DFT results

| Crystal | Space group | System | Functional | Remark | Result |
|---|---|---|---|---|---|
| Ba3SrCu4O8 | Cm | +3% biaxial strain in the (010) plane, other dimensions held | GGA-PBEsol | doubtful | strain energy 16.26 meV/atom |
| SiN2 | Pa-3 | +1.2% uniaxial strain along [001] | DFT-LDA | doubtful | hole effective mass (harmonic mean over directions) 0.711 m₀ |
| TiSi2O6 | C2 | +3.6% uniaxial strain along [010], other dimensions held | r²SCAN | - | average distance from each atom to its closest neighbor 1.641 angstrom; d_min(O–first shell) 1.618 angstrom; longest O–neighbour distance in the first coordination sphere 1.810 angstrom |
| CsKAu2Cl8 | C2 | +4.5% shear strain between [010] and [001] | r²SCAN | - | strain energy 1.638 meV/atom; shear stress τ 0.382 GPa |
| Co3Ni5Al4 | P3m1 | - | SevenNet-l3i5 (machine-learned potential) | - | bulk modulus B 183 GPa |
| Co3Ni3Ge2Si2 | Cm | - | HSE | - | D(E) averaged from about 0.2 eV below to about 0.2 eV above EF 0.447 states/eV per atom |
| InGa3PSb3 | Amm2 | -1.5% biaxial strain in the (100) plane | HSE | - | calculated E_gap 0.62 eV |
| Zn3Ge | Immm | - | r²SCAN | - | E_f 0.18 eV per atom |
| Co2Cu7 | P-31m | - | PBEsol+DMFT | - | calculated E_gap 0.00 eV |
| La3CuPbSe7 | P63 | - | PET-OMat-S (machine-learned potential) | - | volume per atom 27.1 Å³/atom |
| Co2Ga2Sn | P-3m1 | - | PET-OMat-S (machine-learned potential) | - | volume per atom 15.4 Å³/atom |
| CsCrS2 | Immm | spins ferromagnetic | r²SCAN | - | magnetic moment per atom 0.75 μ_B/atom |